formula & system & method & remark & log10 of the uptake rate on Mo(110) over that on Si3N4 (150 °C) & log10 of the uptake rate on Mo(110) over that on Si3N4 (250 °C) & log10 of the uptake rate on Mo(110) over that on Si3N4 (350 °C) \\
\hline
uncovered Mo(110) vs. NH$_2$/NH-terminated amorphous Si$_3$N$_4$ (4.3 and 4.3 per nm² respectively) & initial uptake of bis(acetylacetonato)dioxomolybdenum after the inhibitor aniline (100 Pa; a layer with a one-molecule gap in each cell wherever it stays), precursor at 10 Pa & transition-state theory on rev-vdW-DF2//r²SCAN+rVV10 (no better than guessing on published processes) & this method missed its lab check on sticking probabilities; first steps on ideal surfaces, not a film's selectivity; one patch of a glass that a learned potential made; the slab has a lower form; this approach missed its lab check on selectivity; uptake on Mo(110) may be too high; uptake on Si3N4 may be too low & 3.0 & 3.8 & 4.2 \\